Computed values

- BiCrPaO6 (P-31c): DFT-r2SCAN splitting between the top valence band and the next same-spin band 0.03 eV
- tetragonal Tl2CuBr4 (No. 123): r2SCAN+rVV10 splitting between the top valence band and the next same-spin band 0.17 eV